First-principles data

[DFT (r2SCAN)] thortveitite-type dicalcium diarsenate(001) surface, half a plane of Ca termination above 2 O: outer atoms move out from slab middle (Ca) = -1.36 Å
[DFT (r2SCAN)] YCu₂O₄(110) surface (C2/c, #15), half a plane of Cu termination above YO: outer atoms move out from slab middle (Cu) = -0.23 Å
[DFT (r2SCAN)] K₆MgO₄(213̄0) surface (P6₃mc, #186), K termination above K (out of KMgO), K, half a plane of O, half a plane of O, 2 K, half a plane of O, MgO (out of KMgO) and K (remark: The ionisation energy lies outside the usual range, so it may be wrong): outer atoms move out from slab middle (K) = -0.10 Å
[r2SCAN+rVV10] Sc₅Sb₄Te(011) surface (Immm, #71), half a plane of Te termination above Sc: outer atoms move out from slab middle (Te) = 0.18 Å
[DFT (r2SCAN)] Mg7Sn (I4/mmm), (101) surface, ending in half a plane of Sn over Mg: outer atoms move out from slab middle (Sn) = -0.15 Å
[DFT (r2SCAN)] LiGe (I41/a), (110) surface, ending in Li over Ge: outer atoms move out from slab middle (Li) = -0.08 Å
[DFT (r2SCAN)] BaW₂TeO₉(001) surface (P2₁, #4), Ba termination above O: outer atoms move out from slab middle (Ba) = -0.41 Å
[r2SCAN+rVV10] MgHg2Cd2Te5 (I-4m2), (100) surface, ending in MgHg2Cd2Te5 over MgHg2Cd2Te5: outer atoms move out from slab middle (Mg) = -0.53 Å, outer atoms move out from slab middle (Hg) = -0.62 Å, outer atoms move out from slab middle (Cd) = -0.61 Å
[r2SCAN+U] CoPtF₆(011̄2) surface (R3̄, #148), F termination above 2 F: outer atoms move out from slab middle (F) = 0.02 Å
[DFT (r2SCAN)] CeNiGa₂(131) surface (Cmmm, #65), Ni termination above Ga: outer atoms move out from slab middle (Ni) = -0.57 Å
[DFT (r2SCAN)] ordered ZnSn₀.₅Ge₀.₅N₂(110) surface (Pmn2₁, #31), GeN termination above ZnN: outer atoms move out from slab middle (Ge) = -0.31 Å, outer atoms move out from slab middle (N) = 0.00 Å
[DFT (r2SCAN)] Sc3SnB (Pm-3m), (111) surface, ending in half a plane of B over Sc3Sn: outer atoms move out from slab middle (B) = -0.07 Å
[DFT (r2SCAN)] Zn₂Ti₃O₈(311̄) surface (C2/m, #12), O termination above O and Ti: outer atoms move out from slab middle (O) = 0.01 Å
[DFT (r2SCAN)] SrCa4O5 (C2/m), (31-2) surface, ending in SrCa4O5 over SrCa4O5: outer atoms move out from slab middle (O) = -0.06 Å, outer atoms move out from slab middle (Ca) = -0.07 Å, outer atoms move out from slab middle (Sr) = 0.14 Å
[DFT (r2SCAN)] Zn5Se4S (R3m), (11-20) surface, ending in Zn5Se4S over Zn5Se4S: outer atoms move out from slab middle (Se) = 0.22 Å, outer atoms move out from slab middle (S) = -0.13 Å
[DFT (r2SCAN)] Ga3AlO6 (R-3), (10-11) surface, ending in AlO over O: outer atoms move out from slab middle (Al) = -0.41 Å, outer atoms move out from slab middle (O) = -0.07 Å
[DFT (r2SCAN)] NiPt₅(131) surface (Cmmm, #65), NiPt₅ termination above NiPt₅: outer atoms move out from slab middle (Pt) = -0.01 Å, outer atoms move out from slab middle (Ni) = -0.03 Å
[r2SCAN+rVV10] Ba₂GeTe₂S₂(101̄) surface (P2₁/m, #11), Ba termination above Te and 2 S: outer atoms move out from slab middle (Ba) = -0.26 Å
[DFT (r2SCAN)] Bi₃InO₆(213̄4) surface (R3̄, #148), O termination above O and Bi₂O: outer atoms move out from slab middle (O) = -1.05 Å
[DFT (r2SCAN)] TiTaC2 (R-3m), (10-11) surface, ending in half a plane of Ti over C: outer atoms move out from slab middle (Ti) = -0.20 Å
[DFT (r2SCAN)] terbium dialuminide(110) surface (Fd3̄m, #227), half a plane of Al termination above TbAl: outer atoms move out from slab middle (Al) = -0.20 Å
[DFT (r2SCAN)] SnV2O6 (P-31m), (0001) surface, ending in half a plane of Sn over 3 O: outer atoms move out from slab middle (Sn) = -0.08 Å
[r2SCAN+rVV10] Sr3Te2S (P-3m1), (10-12) surface, ending in Sr3Te2S over Sr3Te2S: outer atoms move out from slab middle (Te) = 0.15 Å, outer atoms move out from slab middle (S) = -0.18 Å
[r2SCAN+U] Na₂Ni(SeO₄)₂·2H₂O(001) surface (P1̄, #2), O₂H termination above H: outer atoms move out from slab middle (O) = -0.02 Å, outer atoms move out from slab middle (H) = 0.04 Å